Simulation summary

With HLE17, we obtain for Ga2MgO6Si (R3) a hole mass (harmonic mean over directions) of 2.204 m_e.
With LAK, we obtain for Y3ScO6 (R-3) (remark: doubtful) a hole mass (harmonic mean over directions) of 1.600 m_e.
With r²SCAN, we obtain for As3Fe2Pt2SbZr4 (C2) (-4.5% biaxial strain in the (100) plane, other dimensions held) a hole mass (harmonic mean over directions) of 1.260 m_e, an energy relative to the unstrained cell of 94.74 meV/atom and a mean in-plane stress, positive in tension of -20.19 GPa.
With LDA, we obtain for CN (Pnnm) (at 8 GPa) a hole mass (harmonic mean over directions) of 0.688 m_e.